1. non-crystalline In–Ga–Zn oxide with [In]:[Ga]:[Zn] = 3:2:1, O atom (of a hydroxyl; neighbours Ga at 2.15 Å (which has 6 O), In at 2.26 Å (5 O), In at 2.40 Å (5 O); H at 0.998 Å; 1.0 Å from the defect) at interstitial H (charge -1; as a hydroxyl; nearest metals Ga at 2.4 Å, Zn at 2.6 Å, In at 2.7 Å, Ga at 2.8 Å and In at 2.9 Å): HSE06 ΔSCF on r²SCAN geometries (remark: a learned potential made the glass; it may ionize in a larger cell; metals trap two of the electrons, and in HSE06 such forms are almost never as stable as charge +1; without the cell's charged background, about 0.2 eV higher per unit of positive charge) O 1s core-level binding energy shift relative to the O average in the defect-free film 0.97 eV
2. non-crystalline In-Zn oxide of metal composition In:Zn = 1:5, O atom (neighbours Zn at 1.99 Å (which has 4 O), Zn at 2.03 Å (4 O), Zn at 2.06 Å (3 O), Zn at 2.15 Å (4 O), Zn at 2.41 Å (4 O); 3.36 Å from the defect) at an O vacancy holding one H (charge +1; as H on metal; the missing O was bonded to 4 Zn; nearest metals Zn at 2.0 Å, Zn at 2.1 Å, Zn at 2.2 Å, Zn at 2.6 Å and Zn at 3.6 Å): HSE06 ΔSCF on r²SCAN geometries (remark: not checked against measurements; a learned potential made the glass; includes a lasting rearrangement of the glass; without the cell's charged background, about 0.2 eV higher per unit of positive charge) O 1s core-level binding energy shift relative to the O average in the defect-free film 0.18 eV
3. β-Ga2O3(010) capped with amorphous SiO2, O atom (bonded to 4 Ga at 1.82 to 2.18 Å; 2.3 Å into the β-Ga2O3 from the interface) in a stack: PBEsol ΔSCF on HSE06 geometries (remark: atoms' shifts narrowly missed their lab check; one small model of the interface) O 1s CLS vs. the average BE in the β-Ga2O3 interior 0.11 eV, initial-state part of the O 1s shift (relative to the mean line inside the β-Ga2O3) 0.15 eV, final-state (screening) part of the O 1s shift (relative to the mean line inside the β-Ga2O3) -0.04 eV
4. InGaZnO4 in a low-density amorphous state at 4.75 g/cm³, O atom (of a hydroxyl; neighbours In at 2.20 Å (which has 4 O), In at 2.25 Å (5 O), In at 2.34 Å (6 O); H at 0.972 Å; 0.97 Å from the defect) at interstitial H (charge +1; as a hydroxyl; nearest metals In at 2.5 Å, In at 2.6 Å, In at 2.7 Å, Zn at 2.9 Å and Ga at 3.2 Å): r²SCAN ΔSCF (remark: a learned potential made the glass; without the cell's charged background, about 0.2 eV higher per unit of positive charge) O 1s core-level binding energy shift relative to the O average in the defect-free film 2.17 eV
5. La-doped HfO2/SiO2 on Si(001), O atom (bonded to 3 Hf at 2.04 to 2.18 Å; 0.9 Å into the amorphous HfO2 from the SiO2/HfO2 interface nearest the channel's upper face) in a stack: HSE06 ΔSCF (remark: atoms' shifts narrowly missed their lab check; one small model of the interface; includes this model's interface dipole) O 1s XPS chemical shift referenced to the mean line in the interior of the amorphous SiO2 above the channel -1.75 eV
6. amorphous In-Ga oxide (In:Ga = 1:2), O atom (of a hydroxyl; neighbours Ga at 1.97 Å (which has 5 O), Ga at 1.99 Å (6 O); H at 0.970 Å; 0.97 Å from the defect) at interstitial H (charge +1; as a hydroxyl; nearest metals Ga at 2.5 Å, Ga at 2.5 Å, Ga at 2.7 Å, Ga at 3.3 Å and Ga at 3.5 Å): HSE06 ΔSCF on r²SCAN geometries (remark: a learned potential made the glass; without the cell's charged background, about 0.2 eV higher per unit of positive charge) O 1s core-level binding energy shift relative to the O average in the defect-free film 1.61 eV
7. amorphous Al2O3 on amorphous InGaZnO4, O atom (bonded to 3 Al at 1.75 to 2.02 Å; 2.8 Å from the defect's centre; 3.1 Å into the amorphous Al2O3 from the interface) at an O vacancy (charge 0; 2.0 Å into the amorphous Al2O3 from the interface) in a stack: r²SCAN ΔSCF on HSE06 geometries (remark: atoms' shifts narrowly missed their lab check; one small model of the interface; includes a wider rearrangement of the stack; the band offset between the layers probably has the wrong sign; not converged with the cell's size) O 1s binding energy shift relative to the average inside the defect-free amorphous InGaZnO4 0.58 eV
8. non-crystalline In–Ga–Zn oxide with [In]:[Ga]:[Zn] = 5:1:6, O atom (of a hydroxyl; neighbours In at 2.15 Å (which has 5 O), In at 2.20 Å (6 O), Zn at 2.27 Å (5 O); H at 0.973 Å; 0.97 Å from the defect) at interstitial H (charge +1; as a hydroxyl; nearest metals Zn at 2.3 Å, In at 2.4 Å, In at 2.5 Å, Zn at 2.6 Å and In at 3.0 Å): LAK ΔSCF on r²SCAN geometries (remark: a learned potential made the glass; without the cell's charged background, about 0.2 eV higher per unit of positive charge) O 1s core-level binding energy shift relative to the O average in the defect-free film 1.87 eV
9. non-crystalline In–Ga–Zn oxide with [In]:[Ga]:[Zn] = 4:2:3, O atom (neighbours Zn at 1.88 Å (which has 4 O), In at 2.12 Å (6 O), In at 2.17 Å (6 O), In at 2.60 Å (5 O); 2.65 Å from the defect) at interstitial H (charge -1; as H on metal; nearest metals In at 1.9 Å, In at 1.9 Å, Zn at 3.5 Å, Zn at 3.5 Å and In at 3.6 Å): HSE06 ΔSCF on r²SCAN geometries (remark: not checked against measurements; a learned potential made the glass; usually not the lowest form at this charge; includes a lasting rearrangement of the glass; without the cell's charged background, about 0.2 eV higher per unit of positive charge) O 1s core-level binding energy shift relative to the O average in the defect-free film -0.74 eV
10. α-cristobalite SiO2(101) surface with 4.9 single silanol groups per nm², O atom (in C4H9Cl2HfO; bonded to C and Hf; accepting an H bond from O) of the adsorbed product of the step O-HfCl3* + tBuOH → O-HfCl2(OtBu)* + HCl (earlier: HfCl4 binds at O-H and loses Cl as HCl), surface coverage 0.61 nm⁻²: HSE06 ΔSCF on r²SCAN+rVV10 geometries (remark: not checked against measurements; the product may have lower forms) core-level O 1s binding-energy shift (relative to O bonded to H and C in gaseous tBuOH) -1.37 eV
11. non-crystalline In–Ga–Zn oxide with [In]:[Ga]:[Zn] = 4:1:1, O atom (neighbours Ga at 1.90 Å (which has 4 O), In at 2.15 Å (5 O), In at 2.26 Å (5 O), In at 2.30 Å (6 O); 3.95 Å from the defect) at an O vacancy holding one H (charge +1; as H on metal; the missing O was bonded to 2 In, 1 Ga and 1 Zn; nearest metals In at 2.1 Å, Ga at 2.1 Å, In at 2.2 Å, Zn at 2.4 Å and Zn at 3.4 Å): LAK ΔSCF on r²SCAN geometries (remark: not checked against measurements; a learned potential made the glass; without the cell's charged background, about 0.2 eV higher per unit of positive charge) O 1s core-level binding energy shift relative to the O average in the defect-free film 0.69 eV
12. cubic scandium oxide, complex of H in an interstitial position and a vacant Sc site, charge -2, on the Sc site with 6 O at 2.08 to 2.16 Å, atom: O with 1 H at 0.99 Å and 3 Sc at 2.17 to 2.23 Å, 1.0 Å from the defect: PBEsol ΔSCF on r²SCAN geometries (remark: such values missed their lab check) O 1s BE shift vs. pristine crystal 0.99 eV